DFT results

Within HSE06@PBE, a (110) film of GaAlN₂ (~10 Å slab cut parallel to the {100} planes of the cubic parent structure) is found to have a computed bandgap of 1.82 eV. the trigonal AlYO₃(112̄0) surface (space group P3m1) (5.0 Å thick film) was studied in GGA-PBEsol, where its computed bandgap equals 3.48 eV. Within GGA-PBEsol, the tetragonal GaSb(100) surface (space group I4̄m2) (5.4 Å thick film) is found to have a computed bandgap of 0.00 eV. Experimentally, bulk GaSb (F-43m) has a band gap of 0.73 eV (298 K). Within AM05, the orthorhombic TiVO₄(010) surface (space group Cmmm) (13.0 Å thick film) is found to have a computed bandgap of 0.00 eV. Within HSEsol, monoclinic SnPbSi₄Ge₆ (space group C2) is found to have a computed bandgap of 0.30 eV. Within HSE06@PBE, the orthorhombic Ga₂AlAsSb₂(100) surface (space group Imm2) (6.4 Å thick film) is found to have a computed bandgap of 0.60 eV. the rock-salt InN(001) surface (space group Fm3̄m) (7.0 Å thick film) was studied in rev-vdW-DF2, where its computed bandgap equals 0.00 eV. In experiments on bulk InN (P63mc), the band gap is 0.7 eV (300 K, direct). Within HSE06@PBE, the hexagonal ZnS(101̄0) surface (13.3 Å thick film) is found to have a computed bandgap of 3.31 eV. Experiment gives bulk ZnS (2H, P63mc) a band gap of 3.91 eV (2 K, gap at Gamma). the cubic SnSe₂(001) surface (space group Fd3̄m) (5.5 Å thick film) was studied in HSE06@PBE, where its computed bandgap equals 1.39 eV. In experiments on bulk SnSe2 (phase not stated), the band gap is 1.0 eV (single crystal, indirect). The (010) surface of MgSnO2 (space group P21/m) (5.3 Å film) was studied in GGA-PBEsol, where its computed bandgap equals 1.46 eV. Within DFT-LDA, the (11-20) surface of InAlN2 (space group P3m1) (6.7 Å film) is found to have a computed bandgap of 1.16 eV. Experiment gives Al0.5In0.5N (alloy, wurtzite, P63mc) an optical gap of 2.56 eV (film, sputtered on sapphire, degenerate n-type 10^20-10^21 cm-3, Burstein-Moss shifted). triclinic ZrGeSi₂N₄O₂ (space group P1) was studied in r²SCAN, where its computed bandgap equals 3.68 eV.